First-principles data

Task: estimate the AM05 result for K2ZnSnSe4 [I-42m] (remark: doubtful).
Answer: electron band mass 0.51 mₑ

Q: What does EV93 give for GaAl2P3 [Cc] (remark: doubtful)?
A: The electron band mass is 0.39 mₑ.

Q: What does r²SCAN give for SrHfO3 [Cmcm]?
A: The electron band mass is 0.55 mₑ.

Q: What does r2SCAN+D3(BJ) give for triclinic C6Al2Cl10N2S4 [P-1] (1.5 GPa) (remark: doubtful)?
A: The electron band mass is 1.89 mₑ.